Simulation summary

| Compound | System | Theory | Remark | Site-projected s spin magnetisation (PAW sphere) [electrons] | p-electron spin moment of the atom within its PAW sphere [electrons] | Local d spin magnetization in the PAW sphere [electrons] |
|---|---|---|---|---|---|---|
| amorphous InGaZnO4 (cooled at 270 K/ps) | In atom (neighbours O at 2.02, 2.03, 2.15, 2.32 and 2.42 Å; nearest metal In at 3.12 Å; 2.77 Å from the defect) at an O vacancy (charge +1; the missing O was bonded to 3 In and 1 Ga; nearest metals In at 2.1 Å, In at 2.3 Å, Ga at 2.7 Å, In at 2.8 Å and In at 3.6 Å) | LAK on r2SCAN geometries | a learned potential made the glass; it may ionize in a larger cell; this form is never the stable one in HSE06 | 0.006 | -0.002 | 0.000 |